Simulation summary

When hole-type charge carriers in rhombohedral Nb$_2$O$_3$ [No. 148] is calculated with HSE06 with spin–orbit coupling, the Seebeck coefficient at 300 K (doping 1e+18 per cm³) is 500 μV/K, the Seebeck coefficient at 300 K (doping 1e+19 per cm³) is 304 μV/K, the Seebeck coefficient at 300 K (doping 1e+20 per cm³) is 125 μV/K and the Seebeck coefficient at 300 K (doping 1e+21 per cm³) is 28 μV/K.

When hole-type charge carriers in monoclinic Sr$_2$Te$_3$O$_8$ [No. 15] is calculated with HSE06 with spin–orbit coupling (remark: The holes are so heavy that they may hop rather than move in bands, which the calculation assumes), the Seebeck coefficient at 300 K (doping 1e+18 per cm³) is 765 μV/K, the Seebeck coefficient at 300 K (doping 1e+19 per cm³) is 566 μV/K, the Seebeck coefficient at 300 K (doping 1e+20 per cm³) is 367 μV/K and the Seebeck coefficient at 300 K (doping 1e+21 per cm³) is 160 μV/K.